The reaction O-H* + SiH2(NEt2)2 → O-SiH2(NEt2)* + HNEt2 (first ligand exchange) on α-cristobalite SiO2(101) with 4.9 single silanols per nm² (1.63 nm² cell) was studied in RPBE//r²SCAN+rVV10 (remark: r2SCAN+rVV10 missed its lab check on barriers), where its forward reaction barrier from the adsorbed state equals 0.53 eV, its transition state energy with respect to the isolated reactants equals 0.89 eV, its backward barrier from the adsorbed products equals 1.00 eV and its ΔE‡_overall, largest rise from any state to a subsequent one, desorption step included equals 0.89 eV.